Simulation summary

## W3Au in Fm-3m
PBEsol results
computed E_gap: 0.00 eV

## BaSrNF in R3m
PBEsol results
average electron effective mass: 0.67 m₀

## ZnCdHg2S3Se in Pmm2
LDA results
enthalpy of formation: -0.49 eV atom⁻¹

## WGeSi in Fmm2
LDA results
density of electronic states g(E) within roughly 0.2 eV on either side of the Fermi level: 0.183 states/eV per atom

## Ga2AlP3 in Imm2, (100)-oriented surface, t_film = 7.7 Å
LDA results
ionization energy: 5.68 eV

## ZrPCl in P3m1, neutral vacant Cl site (Va(Cl)), +2.4% biaxial strain in the (0001) plane, 27-atom supercell
r2SCAN+D3(BJ)-ATM results
computed largest eigenvalue gap in the neighborhood of the Fermi level: 1.332 eV
computed energy of the lowest unoccupied state relative to the highest occupied state: 0.138 eV

## ordered Hf0.8Zr0.2Se2 in C2/m, two-dimensional (2D) nanosheet, thickness 1 layer
rev-vdW-DF2 results
orientationally averaged effective hole mass (harmonic average): 0.175 m₀

## B2AsSb in R3m, neutral vacant B site (Va(B)) (next to 3 As and 1 Sb), 28-atom supercell, elemental reference states
PBEsol results
E_f: 1.48 eV

## Hf8N5 in P-4m2, neutral vacant Hf site (Va(Hf)) (site 4 of 4), 26 atoms/cell
PBEsol results
density of electronic states g(E) within roughly 0.4 eV on either side of the Fermi level: 0.483 states/eV per atom

## FeNi3B2 in Fmm2
PBE results
cell volume per atom: 8.9 Å3/atom

## Cs2AgInBr5Cl in I4mm
MACE-MPA-0 (machine-learned potential) results
enthalpy of formation: -1.34 eV atom⁻¹

## Ta in Im-3m, substitutional W (W(Ta)), site fraction 1/32
PBE results
density of electronic states g(E) within roughly 0.4 eV on either side of the Fermi level: 1.251 states/eV per atom